Computed values

zinc blende aluminum arsenide [F-43m], H interstitial defect complexed with a vacant As site, charge -1, Cs symmetry, atom: the defect's H, with 2 Al as neighbours
functional: r2SCAN meta-GGA
∠(Al–H–Al): 178 deg